DFT results

Q: What does DFT (PBEsol) give for Ni2AuAl (P4/mmm) (remark: without LO-TO splitting)?
A: The highest phonon wavenumber at q = 0 (without LO–TO splitting) is 286 cm-1.

Q: What does DFT-LDA give for CdNaKSe₂ (I4̄m2, no. 119)?
A: The harmonic mean of the directional hole effective masses is 0.258 m_0, the VRH shear modulus G is 10.12 GPa, the E_Hill is 27.42 GPa, the elastic stiffness constant C11 is 62.62 GPa and the elastic stiffness constant C12 is 16.88 GPa.

Q: What does N12 give for AgY₂Mg (Fm3̄m, no. 225)?
A: The elastic stiffness constant C44 is 31.13 GPa, the Poisson's ratio ν_H in the Hill approximation is 0.314, the v_L (polycrystal) is 3.913 km/s, the polycrystalline transverse sound velocity is 2.036 km/s and the Debye temperature from elastic constants is 232.1 K.

Task: estimate the DFT (r2SCAN) result for InGa3As4 (Pmm2).
Answer: E_form -0.43 eV/atom